Simulation summary

According to r²SCAN+rVV10, O3 adsorbed on hydroxylated hexagonal La2O3(0001), with 10.0 OH per nm² (coverage 0.83 per nm², intact) (remark: one of several forms of this termination; the surface is metastable, as it has a lower form) has a minimum O-La distance between adsorbate O and surface La of 2.69 Å, a shortest H···O hydrogen-bond distance (surface O-H donor) of 2.12 Å and a largest change in O-O bond length on adsorption of 0.114 Å.